Q: What does DD-RSH-CAM give for interstitial zinc in Al7BN8 (space group Cm) (chemically ordered alloy) (remark: a lower state may be missing; a further charge may be stable; this method missed its lab check)?
A: The highest stable charge is 2 e and the lowest stable charge is 0.00 e.

Task: estimate the LAK on r²SCAN geometries result for an O atom (bonded to 2 Ga and 1 Zn; 3.11 Å from the defect) at an O vacancy (charge 0; the missing O was bonded to 1 Ga and 3 Zn; nearest metals Ga at 1.6 Å, Zn at 1.8 Å, Zn at 1.8 Å, Zn at 3.1 Å and Ga at 3.4 Å) in amorphous InGaZnO4 cooled from the melt at 3 K/ps (remark: such values missed their lab check; a learned potential made the glass; the sign means little, as η is near 1).
Answer: quadrupole coupling C_Q of ¹⁷O 4.84 MHz

Q: What does rev-vdW-DF2 give for hydrogen transfer to the surface (SiH4* → SiH3* + H*) on Si-terminated CoSi2(111) with an initial Si adatom density of 16.1 nm⁻² (lateral cell area: 1.12 nm²)?
A: The Si-H distance in the transition state (breaking bond) is 1.76 Å, the magnitude of the transition state's imaginary frequency (rigid slab) is 605 cm-1, the net Bader charge on the adsorbate in the transition state is -0.18 e and the zero-point correction to the forward barrier is -0.09 eV.

Task: estimate the optB88-vdW//rev-vdW-DF2 result for the reaction Mo((CH3)3CN)2(CH3NCH2)(N(CH3)2)* → Mo((CH3)3CN)2(N(CH3)2)* + CH3NCH2* on Si-terminated tetragonal MoSi2(112) (remark: the same calculation in rev-vdW-DF2 missed its lab check).
Answer: activation barrier from the adsorbed reactant 0.32 eV

Task: estimate the GGA-PBEsol result for Fe_4/Gr (non-reacted adsorption configuration) (remark: the same calculation in r2SCAN+rVV10 missed its lab check).
Answer: energy of the heaped or upright form less the flat-lying form -1.16 eV

Task: estimate the r²SCAN+rVV10 result for one Ar atom in ZrO2 glass (at the bottleneck of one simulation cell, centered 2.23 Å from the nearest atom of the unperturbed glass, shortest guest–host contact Ar···O 2.59 Å) (remark: not checked against measurements; a learned potential made the glass; bonds of the glass change; what the saddle joins is unconfirmed; the barrier is only a lower bound for its path).
Answer: barrier to permeation (highest point of the easiest path through the glass, relative to the free gas) 5.18 eV, barrier to diffusion (highest point of the easiest path through the glass, relative to the lowest site) 4.02 eV and zero-point correction to the barrier to permeation 0.03 eV

Task: estimate the optB88-vdW//rev-vdW-DF2 result for the reaction SiI2CH3* → CH3* + SiI2* on Si-terminated TaSi2(10-12) (remark: not checked against measurements).
Answer: reaction energy (each species adsorbed separately) 0.21 eV

Task: estimate the r²SCAN + Boltzmann transport with a constant mean free path result for Ni2SnY2 (space group Immm) (r²SCAN geometry, a < b < c setting) (remark: this method missed its lab check; a component's sign depends on the scattering that is assumed; the bands' parts of the mean Hall coefficient nearly cancel, so unequal scattering could change even its sign).
Answer: ordinary weak-field Hall coefficient at 295 K (negative if electron-like) (field along a) -1.85 ×10⁻¹⁰ m³/C, ordinary weak-field Hall coefficient at 295 K (negative if electron-like) (field along b) -3.04 ×10⁻¹⁰ m³/C, ordinary weak-field Hall coefficient at 295 K (negative if electron-like) (field along c) 0.595 ×10⁻¹⁰ m³/C and ordinary weak-field Hall coefficient at 295 K (negative if electron-like) (averaged over directions) -1.43 ×10⁻¹⁰ m³/C

Q: What does r²SCAN give for interstitial O in Al3Sc (space group Pm-3m) (most stable site, O next to 3 Al and 1 Sc)?
A: The shortest O-Al distance is 1.82 Å, the shortest O-Sc distance is 2.14 Å and the distance of O from the nearest ideal Al site is 1.70 Å.

Q: What does RPBE give for Mn on Al's site in CuAl2 (space group I4/mcm)?
A: The local magnetic moment of the Mn defect atom along the cell's is 3.57 μB.

Q: What does scalar-relativistic r²SCAN give for an isolated pair of neutral O and Xe atoms (lowest electronic state found)?
A: The highest occupied orbital energy (1.8 Å apart) is -6.23 eV, the highest occupied orbital energy (2 Å apart) is -6.28 eV, the highest occupied orbital energy (2.2 Å apart) is -6.69 eV, the highest occupied orbital energy (2.4 Å apart) is -6.94 eV, the highest occupied orbital energy (2.6 Å apart) is -7.17 eV and the highest occupied orbital energy (2.8 Å apart) is -7.39 eV.

Task: estimate the r²SCAN result for a complex of nitrogen on the carbon site and interstitial hydrogen in 4H-silicon carbide (space group P63mc) (4H host, defect of charge 0 at the C site having 4 Si atoms 1.89 Å away) (remark: such values missed their lab check; the frozen core may make Si's shifts 10 to 20% too large).
Answer: initial-state Si 2p binding-energy shift from the perfect crystal (mean over 2 atoms 1.4 Å from the defect's centre) 0.48 eV, initial-state Si 2p binding-energy shift from the perfect crystal (mean over 2 atoms 2.6 Å from the defect's centre) 0.55 eV, initial-state Si 2p binding-energy shift from the perfect crystal (one atom 2.7 Å from the defect's centre) 0.01 eV, initial-state Si 2p binding-energy shift from the perfect crystal (one atom 2.8 Å from the defect's centre) -0.07 eV and initial-state Si 2p binding-energy shift from the perfect crystal (mean over 2 atoms 3.6 Å from the defect's centre) 0.00 eV

Task: estimate the r²SCAN result for a freestanding 1.9 nm thick membrane with (10-10) surface orientation, made of osmium (space group P63/mmc) (16 atomic layers, Os termination top and bottom, bulk-truncated d12 = 0.79 Å) (remark: magnetic here, unlike the bulk, perhaps spuriously; functionals differ widely on its moments).
Answer: largest atomic magnetic moment 0.36 μB, lowest atomic magnetic moment (negative if opposed to the largest) -0.06 μB and net sum of the atomic magnetic moments (per 16-atom cell) 0.66 μB

Q: What does ωB97M-V//ωB97X-D3(BJ) give for the gas-phase dissociation Mg(NMe2)2⁺ → Mg(NMe2)⁺ + NMe2 (remark: not checked against measurements; a ground state's spin is unsure)?
A: The dissociation energy at 0 K is 2.54 eV.

Q: What does RPBE//r²SCAN+rVV10 give for the removal of one surface atom as GeBr4(g) on initially bare Ge(100), with buckled dimers (p(2×2)), after adsorbing 6.3 Br per nm² (1.28 nm² cell) (remark: not checked against measurements; an upper bound)?
A: The removal energy (at the easiest site found, with any ligands taken from the surface) is 2.88 eV.

Task: estimate the BEEF-vdW on rescaled rev-vdW-DF2 geometries result for a single Cu_Si defect 5.3 Å beneath the Si-terminated ZrSi2(021) surface (axes c < a < b) (remark: the same calculation in rev-vdW-DF2 missed its lab check on pure metals).
Answer: substitution energy (Cu taken from solid Cu, Si returned to solid Si) 0.97 eV